Calculated properties

| Crystal | Symmetry | Functional | Remark | Result |
|---|---|---|---|---|
| Mn4FeCo10Ga5 | #166 | r2SCAN | - | volume 12 Å³ per atom |
| Co2TiSn | P63/mmc | r2SCAN | - | unscreened plasma energy of free electrons 1.86 eV; least unscreened plasma energy over polarisations 1.72 eV; lowest plasmon 14.66 eV; sunlight absorbed by an opaque piece 46 %; daylight through a 10 nm film 19 %; width of hyperbolic range 0.00 eV |
| Sr2Ni4SnSi | #164 | r2SCAN | metallic, and in good metals electrons carry most of the heat | bulk over shear modulus 2.27; longitudinal sound speed 4.56 km/s; transverse sound speed 2.40 km/s; mean sound speed 2.68 km/s; Debye temperature 294 K; minimum lattice thermal conductivity 0.71 W/(m K) |
| RbTlGa2F8 | I-4 | r2SCAN | - | distance to the next valence band 1.71 eV |
| Y5SbS5 | C2/m | r2SCAN+rVV10 | - | resistivity times mean free path along worst axis 33.2 ×10⁻¹⁶ Ω m² |
| Ca2MgIn3 | #69 | r2SCAN | - | nearest neighbours (Mg–In) 2.84 Å; nearest neighbours (Ca–In) 3.42 Å |
| La2Zn4Ga3Si | #115 | r2SCAN | - | permittivity at 633 nm (ε1) 1.7; permittivity at 633 nm (ε2) 29 |
| Ba2YPt4Sn3 | #115 | r2SCAN | - | reflectance (450 nm) 40 %; reflectance (550 nm) 42 %; reflectance (633 nm) 56 %; reflectance (650 nm) 57 % |